Calculated properties

BiRa$_{4}$P$_{3}$H$_{4}$ (space group R3m, rhombohedral) by rMS-RPBEl => enthalpy of formation -0.57 eV atom⁻¹
AlCuIrZr (space group F$\bar{4}$3m, cubic) by r²SCAN => electronic density of states near the Fermi level (within about 0.2 eV) 0.666 states/eV per atom, Fermi velocity averaged over the Fermi surface 3.703 10⁵ m/s, G$_{VRH}$ 35.46 GPa, modulus of elasticity (Hill average) 99.78 GPa, elastic modulus C$_{11}$ 214.7 GPa, elastic modulus C$_{12}$ 160.8 GPa
NbAlO$_{4}$ (space group F$\bar{4}$3m, cubic) by GGA-PBEsol => ν (Hill average) 0.401, speed of sound (longitudinal, polycrystalline) 7.581 km s⁻¹, transverse wave speed c$_{T}$ in a polycrystalline solid 3.081 km s⁻¹, θ$_{D}$ from elastic constants 361.6 K
AgBa2Br5 (space group C2/c) by r²SCAN => lowest zone-center optical phonon frequency (negative if imaginary) 29.50 cm^-1, mean high-frequency relative permittivity 3.586, mean long-wavelength refractive index 1.894
AgTa$_{8}$ (space group I4/mmm, tetragonal) by HSE => calculated band gap 0.00 eV
AlZn$_{2}$PN$_{4}$ (space group I$\bar{4}$, tetragonal) by PET-OMAD-S (machine-learned potential) => elastic modulus C$_{44}$ 147.9 GPa, ν (Hill average) 0.264, speed of sound (longitudinal, polycrystalline) 8.271 km s⁻¹, transverse wave speed c$_{T}$ in a polycrystalline solid 4.680 km s⁻¹, θ$_{D}$ from elastic constants 710.6 K
fluorite-type PtSn2 (space group Fm-3m) by MS-B86bl => enthalpy of formation -0.52 eV atom⁻¹
Hf3Zn2CdGa6 (space group C2/m) by PET-OMat-S (machine-learned potential) => transverse wave speed c$_{T}$ in a polycrystalline solid 2.245 km s⁻¹, θ$_{D}$ from elastic constants 287.8 K
V$_{2}$LuLaO$_{8}$ (space group I$\bar{4}$m2, tetragonal), -0.5% (001) biaxial strain by GGA-PBEsol => atomic volume 13.7 Å3/atom
HfV4W (space group F-43m), on the lattice of TiV4W by MACE-MPA-0 (machine-learned potential) => lowest zone-center optical phonon frequency (negative if imaginary) 130.6 cm^-1
CdBaOPo (space group P6$_{3}$mc, hexagonal), +2.25% (10$\bar{1}$0) biaxial strain, out-of-plane dimension fixed by vdW-DF2 => calculated smallest valence-to-conduction band gap at the same k-point 0.337 eV
InAgSr (space group Imm2, orthorhombic) by r²SCAN+SOC => electronic density of states near the Fermi level (within about 0.4 eV) 0.511 states/eV per atom
LiSi$_{2}$Sb$_{3}$ (space group Imm2, orthorhombic) by HSE => G$_{VRH}$ 20.99 GPa, modulus of elasticity (Hill average) 54.01 GPa, ν (Hill average) 0.286, speed of sound (longitudinal, polycrystalline) 4.041 km s⁻¹, transverse wave speed c$_{T}$ in a polycrystalline solid 2.211 km s⁻¹, θ$_{D}$ from elastic constants 242.9 K
IrO$_{2}$ (space group P4$_{2}$/mnm, tetragonal), uniaxial [100] strain of +2% by GGA-PBEsol (remark: without LO-TO splitting) => highest Γ-point phonon frequency 747 cm^-1 [observed: unstrained IrO2 (rutile, P42/mnm): highest zone-centre phonon 752 cm⁻¹ (A1g, highest of Raman-active modes only, Raman scattering)]
VTa$_{2}$MoC$_{3}$ (space group R3m, rhombohedral) by LDA => electronic density of states near the Fermi level (within about 0.2 eV) 0.479 states/eV per atom
IrRuSrO$_{6}$ (space group P312, trigonal) by MGGAC (remark: doubtful) => maximum site-projected spin moment 1.872 Bohr magnetons
alpha-Pt$_{2}$Si, +3.6% shear, axes [110] and [001] by MACE-MPA-0 (machine-learned potential) (remark: doubtful) => strain energy 3.270 meV/atom, τ 1.857 GPa
Ga$_{2}$Pt$_{2}$ScLa (space group P$\bar{3}$m1, trigonal) by optB88-vdW => calculated band gap 0.00 eV
Cr$_{4}$W$_{3}$Nb$_{2}$ (space group P$\bar{3}$m1, trigonal) by GGA-PBEsol (remark: doubtful) => electronic density of states near the Fermi level (within about 0.2 eV) 0.461 states/eV per atom
Al$_{2}$PAs (space group P$\bar{4}$m2, tetragonal) by r²SCAN => cell parameter a 3.940 Å, c-axis lattice parameter 5.573 Å, ρ 3.068 g/cm^3, mean nearest-neighbour (NN) spacing 2.400 Å, shortest As–X distance (X in the first shell) 2.440 Å, maximum first-shell bond length around arsenic 2.440 Å
Mo$_{3}$Co (space group Immm, orthorhombic), uniaxial [001] strain of +0.5% by GGA-PBEsol => lowest zone-center optical phonon frequency (negative if imaginary) 124.9 cm^-1
SnAu$_{2}$Mg (space group P4/mmm, tetragonal) by GGA-PBEsol => in-plane Drude plasma frequency 8.174 eV, bulk resistivity × MFP, directional mean 8.656 10⁻¹⁶ Ω m², product of resistivity and electron mean free path in the ab plane 9.728 10⁻¹⁶ Ω m²
GaInTe$_{2}$ (space group P3m1, trigonal) by LDA => atomic volume 31.1 Å3/atom
PbLa$_{3}$O$_{2}$ (space group Fmmm, orthorhombic) by HSE => atomic volume 23.7 Å3/atom